Computed values

antiperovskite MgCo3C in Pm-3m by r2SCAN meta-GGA -> volume 10.7 Å³/atom
monoclinic Sr6PN2I3 in C2/m by r2SCAN+rVV10 shifted to the HSE06 gap -> theoretical onset above band gap 0.10 eV, onset of direct absorption at 10 per μm 3.25 eV, direct absorption at 589 nm 0.00 per μm, efficiency of an ideal solar cell 0.5 μm thick by direct absorption 8.3 %